{"compound": "clean Pd(111) surface", "system": "surface Pd atom (bonded to H and 9 Pd, and to Si of the adsorbate; 0.1 Å above the adsorbate-free surface's top heavy atom; one of 6 alike) beside reacted trisilylamine (split into H6NSi3 (on Pd) and 3 × H (on Pd)), adsorbate coverage of 0.95 per nm²", "method": "RPBE ΔSCF on r2SCAN+rVV10 geometries", "remark": "its lab check passed, but had no case like this; other products may be lower", "Pd 3d5/2 core-level binding energy (CLBE, Fermi-level reference, aligned to one measured peak) [eV]": 335.91, "Pd 3d5/2 BE shift from the substrate signal [eV]": 0.83}